{"compound": "SnInTe", "space_group": "R-3m, rhombohedral", "method": "HSEsol", "calculated minimum direct band gap [eV]": 0.177}
{"compound": "CdK2O2", "space_group": "Pbcn, orthorhombic", "method": "HISS", "calculated minimum direct band gap [eV]": 3.450}
{"compound": "Ga4In2Te5Se", "space_group": "Cm, monoclinic", "system": "2D sheet, 2 layers", "method": "HSE06+D3(BJ)", "calculated minimum direct band gap [eV]": 1.958, "mh* (harmonic average over directions) [m_0]": 0.599}
{"compound": "(010)-oriented MgBa3Ge2 surface", "space_group": "Ibam, orthorhombic", "system": "15.3 Å film", "method": "HSE12+SOC", "calculated minimum direct band gap [eV]": 0.677}
{"compound": "orthorhombic calcium stannate", "method": "r2SCAN+rVV10", "calculated minimum direct band gap [eV]": 3.433}
{"compound": "Sn2Pb3SeTe4", "space_group": "I4/mmm, tetragonal", "method": "optB88-vdW", "calculated minimum direct band gap [eV]": 0.262}
{"compound": "Sn2Pb2S3Se", "space_group": "R-3m, rhombohedral", "method": "HISS", "calculated minimum direct band gap [eV]": 0.365}
{"compound": "Ca5ZnO6", "space_group": "C2/m", "system": "(010) surface, 5.0 Å film", "method": "HSE", "calculated minimum direct band gap [eV]": 2.180}
{"compound": "Bi4Sb2S2Te7", "space_group": "P1, triclinic", "system": "2D sheet, 1 layer", "method": "HSE06+D3(BJ)", "calculated minimum direct band gap [eV]": 1.519}
{"compound": "(100)-oriented CdSbP surface", "space_group": "C2, monoclinic", "system": "6.6 Å film", "method": "HSE", "calculated minimum direct band gap [eV]": 0.416}
{"compound": "Cu2GeSe3 (copper germanium selenide)", "space_group": "Cmc2_1, orthorhombic", "system": "(100) surface plane, 17.5 Å film", "method": "HSEsol", "calculated minimum direct band gap [eV]": 1.156, "expt.": "bulk Cu2GeSe3 (Imm2): band gap = 0.78 eV (direct)"}
{"compound": "TaSrF7", "space_group": "P2_1/m, monoclinic", "method": "HSE12s", "calculated minimum direct band gap [eV]": 8.584}